DFT results

the reaction Ni(CH2CHCH2)Cp(g) + 3 CH3CH(CH3)OH(g) → Ni(s) + 3 CH3C(CH3)O(g) + 8/3 CH3CHCH2(g); RPBE//rev-vdW-DF2 (remark: this method missed its lab check, putting depositions too far uphill); electronic energy change of the reaction, ΔE: -0.76 eV; thermodynamic driving force as ΔG of reaction at 200 °C, each gas at 1 bar: -2.72 eV; thermodynamic driving force as ΔG of reaction at 300 °C, each gas at 1 bar: -3.09 eV; thermodynamic driving force as ΔG of reaction at 400 °C, each gas at 1 bar: -3.45 eV
the reaction WF6(g) + B2H6(g) → W(s) + 2 BF3(g) + 3 H2(g); optB88-vdW//rev-vdW-DF2 (remark: this method missed its lab check, putting depositions too far uphill); electronic energy change of the reaction, ΔE: -3.29 eV; thermodynamic driving force as ΔG of reaction at 200 °C, each gas at 1 bar: -5.37 eV; thermodynamic driving force as ΔG of reaction at 300 °C, each gas at 1 bar: -5.74 eV; thermodynamic driving force as ΔG of reaction at 400 °C, each gas at 1 bar: -6.11 eV